## α-cristobalite SiO2(101) with 4.9 single silanols per nm², surface O atom (bonded to H and Si, and to Hf of the adsorbate; level with the adsorbate-free surface's top heavy atom) beside the adsorbed product of the step O-Hf(OMe)3* + H2O → O-Hf(OH)(OMe)2* + MeOH (earlier: Hf(OMe)4 monomer binds at O-H and loses OMe as MeOH), coverage 0.61 per nm²
r2SCAN on r2SCAN+rVV10 geometries results
remark: the product may have lower forms
Bader charge on O in the ground state: -1.44 e
Bader charge on O in the core-hole state, including the charge of the hole: -1.02 e

## alpha-Al2O3 [R-3c, #167], P-on-O substitution, charge +1
r2SCAN results
Bader effective charge of an individual O atom at a distance of 2.8 Å from the defect center: -1.67 e
q_Bader(O) averaged over 4 atoms 2.9 Å from the defect center: -1.67 e
Bader effective charge of an individual O atom at a distance of 3.0 Å from the defect center: -1.66 e
Bader effective charge of an individual Al atom at a distance of 3.0 Å from the defect center: 2.51 e
Bader effective charge of an individual Al atom at a distance of 3.1 Å from the defect center: 2.51 e
Bader effective charge of an individual O atom at a distance of 3.9 Å from the defect center: -1.67 e

## hexagonal La2O3 [P-3m1], Zr on La's site, charge +1
r2SCAN results
q_Bader(O) averaged over 3 atoms 2.1 Å from the defect center: -1.36 e
mean Bader charge on the 2 O atoms in the lower-valued of 2 groups at 2.2 Å from the defect centre: -1.42 e
Bader charge on a single O atom at 2.2 Å from the defect centre, the higher of 2 distinct values there: -1.35 e
Bader effective charge of an individual O atom at a distance of 3.2 Å from the defect center: -1.42 e
q_Bader(La) averaged over 6 atoms 3.7 Å from the defect center: 2.10 e
q_Bader(La) averaged over 2 atoms 3.8 Å from the defect center: 2.09 e

## hydroxylated monoclinic ZrO2(-111), with 4.5 bridging OH per nm², O atom (bonded to C; one of 5 alike) of intact adsorbed Mo(CO)6, coverage 0.75 per nm²
r2SCAN on r2SCAN+rVV10 geometries results
Bader charge on O in the ground state: -1.14 e
Bader charge on O in the core-hole state, including the charge of the hole: -0.68 e
adsorbate's uptake of Bader electrons in response to core ionisation (overstates the charge transfer): 0.08
highest minus lowest initial-state O 1s core-level shift (CLS) among like atoms: 0.10 eV

## Ir(111), with a quarter layer of O in fcc hollows (2×2), surface O atom (bonded to 3 Ir, and to Ti of the adsorbate; 0.1 Å above the adsorbate-free surface's top heavy atom) beside intact adsorbed Ti(NMe2)4, coverage 0.98 per nm²
r2SCAN on r2SCAN+rVV10 geometries results
remark: partly dissociated, with a bond stretched by over 18%
Bader charge on O in the ground state: -0.97 e
Bader charge on O in the core-hole state, including the charge of the hole: -0.71 e

## InGaZnO4 (amorphous, bare surface), surface O atom (bonded to Ga, and to Ta of the adsorbate; 0.4 Å above the adsorbate-free surface's top heavy atom) beside intact adsorbed Ta(NMe2)5, coverage 0.86 per nm²
r2SCAN on r2SCAN+rVV10 geometries results
remark: one small patch, and a learned potential made the glass; partly dissociated, with a bond stretched by over 18%; at best metastable, as a reacted form is lower; a bond of the surface opens
Bader charge on O in the ground state: -1.22 e
Bader charge on O in the core-hole state, including the charge of the hole: -0.74 e

## bare (100)-oriented silicon surface with asymmetric dimers in a primitive (2×2) pattern, O atom (bonded to C, and to Si of the surface) of intact adsorbed HCHO, coverage 0.85 per nm²
r2SCAN on r2SCAN+rVV10 geometries results
Bader charge on O in the ground state: -1.33 e
Bader charge on O in the core-hole state, including the charge of the hole: -0.79 e
adsorbate's uptake of Bader electrons in response to core ionisation (overstates the charge transfer): 0.36

## bixbyite In2O3, Br-on-O substitution, charge +3
r2SCAN results
Bader effective charge of an individual O atom at a distance of 1.8 Å from the defect center: -0.94 e
Bader effective charge of an individual In atom at a distance of 2.6 Å from the defect center: 1.82 e
Bader effective charge of an individual In atom at a distance of 2.8 Å from the defect center: 1.88 e
Bader effective charge of an individual In atom at a distance of 2.9 Å from the defect center: 1.88 e
q_Bader(O) averaged over 2 atoms 3.0 Å from the defect center: -1.27 e
Bader effective charge of an individual O atom at a distance of 3.1 Å from the defect center: -1.27 e